Computed values

Q: What does r2SCAN give for V_O+NH near the interface of amorphous HfO2 on amorphous In2O3 (z = 1.3 Å into amorphous In2O3, with z = 0 at interface 1) (remark: one site in one model; the glass itself may hold the carrier; the passivant doesn't stay bonded at the defect; includes a wider rearrangement of the stack; the same calculation in HSE06 missed its lab check)?
A: The (+4/0) charge transition level above the VBM of amorphous In2O3 is 1.03 eV.